Q: What does r2SCAN0 give for SnGe<sub>2</sub>C<sub>3</sub>Si<sub>2</sub> in P1 (-1.2% (001) biaxial strain)?
A: The calculated lowest direct bandgap is 1.424 eV.